Simulation summary

We ran DFT-r2SCAN on tetragonal AgCu₂Sc₃ [P4/mmm] and found that its mean atomic volume is 18 Å3/atom.
We ran DFT-r2SCAN on orthorhombic Y₃Si₂ [Immm] and found that its ω_p is 2.40 eV, its root-mean-square Fermi velocity is 2.95 ×10⁵ m/s, its product of electrical resistivity ρ and carrier mean free path λ is 27.8 ×10⁻¹⁶ Ω m², its minimum unscreened plasma frequency is 1.84 eV, its largest intraband plasma frequency is 2.77 eV and its ρλ product along the best axis is 23.6 ×10⁻¹⁶ Ω m².
When Ti6O2N [P-31m] is calculated with DFT-r2SCAN, the reflectivity for light of wavelength 450 nm is 51 %, the reflectivity for light of wavelength 550 nm is 50 %, the reflectivity for light of wavelength 633 nm is 53 % and the reflectivity for light of wavelength 650 nm is 53 %.
When rhombohedral TmKSe₂ [R-3m] is calculated with r²SCAN+rVV10, the EFG tensor eigenvalue V_zz for K is -1.63 ×10²¹ V/m², the electric field gradient asymmetry η at the potassium nucleus is 0.00, the K quadrupolar coupling magnitude is 2.38 MHz, the K NQR frequency ν_NQR (highest line) is 1.19 MHz, the EFG tensor eigenvalue V_zz for Se is -0.27 ×10²¹ V/m² and the electric field gradient asymmetry η at the selenium nucleus is 0.00.
When CdGeO3 [C2/c] is calculated with DFT-HSE06, the calculated min. direct gap is 3.43 eV and the calculated E_gap with SO coupling is 3.26 eV.
When K2Tl3GaBr6 [C2/m] is calculated with r²SCAN+rVV10, the conduction-band effective mass is 0.45 m0.
We ran r²SCAN+U on triclinic Mo₂CrLiO₈ [P-1] and found that its mean atomic volume is 13 Å3/atom.
We ran DFT-r2SCAN on hexagonal Hf₃CaN₄ [P6₃/mmc] and found that its electronic DOS at the Fermi energy is 0.19 per eV per atom.
When cubic MnCd₃Se₄ [P-43m] is calculated with r²SCAN+rVV10 shifted to the HSE06 gap, the long-wavelength refractive index is 2.44, the electronic contribution to the dielectric constant is 5.95, the refractive index n (λ = 589 nm) is 2.72, the photon energy at which the direct absorption coefficient reaches 1 μm⁻¹ is 1.89 eV, the calculated absorption onset relative to the band gap is 0.04 eV and the photon energy at which the direct absorption coefficient reaches 10 μm⁻¹ is 3.22 eV.
When hexagonal BiHf₄SbAs₂ [P-6m2] is calculated with DFT-r2SCAN, the L* (CIELAB colour) is 72, the CIELAB a* (+ red, − green) is 2, the CIE 1976 b* coordinate is -4 and the C* (CIELAB color) is 4.
When monoclinic ZnCu₃Ca₃ [C2/m] is calculated with DFT-r2SCAN, the electronic DOS at the Fermi energy is 0.50 per eV per atom.
We ran r²SCAN+U on monoclinic SrVP₂O₈ [C2/m] and found that its effective electron mass in the a direction is 3.6 m0 and its electron effective mass along [010] is 7.3 m0.
We ran DFT-r2SCAN on trigonal Ac₄O₂Se₃F₂ [P-3m1] and found that its mean atomic volume is 23 Å3/atom.
We ran DFT-r2SCAN on orthorhombic Cu₄U₃Ge₄ [Immm] and found that its shortest Cu–Cu distance is 2.46 angstrom, its minimum copper–germanium bond distance d_min is 2.48 angstrom, its minimum uranium–germanium bond distance d_min is 2.96 angstrom and its minimum uranium–copper bond distance d_min is 3.03 angstrom.
When tetragonal RaIF [P4/nmm] is calculated with r²SCAN+rVV10, the average atomic basin volume of radium from Bader analysis is 29.0 Å^3, the average atomic basin volume of iodine from Bader analysis is 47.4 Å^3 and the average atomic basin volume of fluorine from Bader analysis is 15.1 Å^3.
We ran r²SCAN+rVV10 on Cs2Cu2PaSe4 [C2/m] and found that its calculated min. direct gap is 0.58 eV and its calculated E_gap with SO coupling is 0.41 eV.